Formula  Space group  Case  Theory  Remark  Result
uranium gold germanide UAu$_2$Ge$_2$  I4/mmm  -  GGA-PBEsol  not the ground state  volume 19.1 Å³/atom
VMoPt14  Imm2  -  r²SCAN  -  energy of formation -0.14 eV/atom
HgInBr4  P-1  -  rev-vdW-DF2  -  volume 33.1 Å³/atom
Mg2Cd2S3Se  R-3m  -  GGA-PBEsol  -  density 4.832 g/cm³; mean distance to the nearest neighbour 2.662 Å; lattice constant a 3.787 Å; lattice constant c 37.24 Å; mean distance from the Cd site to its 6 nearest neighbours 2.738 Å
Y2ScInN4  Fmmm  -  r²SCAN  -  energy relative to the Pmmm order -20.45 meV/atom
Mn$_6$Si$_3$Ge  R3m  at 12 GPa  GGA-PBEsol  -  change in volume -5.468 %
W$_2$V$_2$S$_5$Te$_3$  Pm  -  rev-vdW-DF2  -  calculated band gap 0.00 eV
intermetallic Au$_6$Cu$_2$Zn  Fmmm  -  HSE  doubtful: it relaxed to a cell whose proportions differ from the given one's by over 8%  density of states within about 0.2 eV of the Fermi level 0.242 states/eV per atom
magnesium cadmium zinc sulfide MgCd$_2$Zn$_3$S$_6$  P3m1  -1% biaxial strain in the (11-20) plane  HSE  -  calculated smallest direct gap 2.592 eV; hole mass (harmonic mean over directions) 0.644 m_e; energy relative to the unstrained cell 1.778 meV/atom; mean in-plane stress, positive in tension -1.169 GPa
barium molybdenum vanadium oxide BaMoV$_2$O$_8$  P$\bar{3}$m1  -  AM05  doubtful: it includes the strain energy of another functional's geometry  energy of formation -2.50 eV/atom
B$_4$P$_3$As  I$\bar{4}$2m  -2% uniaxial strain along [001]  GFN1-xTB (tight binding)  -  energy relative to the unstrained cell 3.882 meV/atom; uniaxial stress, positive in tension -5.049 GPa
Co3RuAg6Cu6  Pm  -0.5% uniaxial strain along [100]  PET-OMat-S (machine-learned potential)  -  volume 14.1 Å³/atom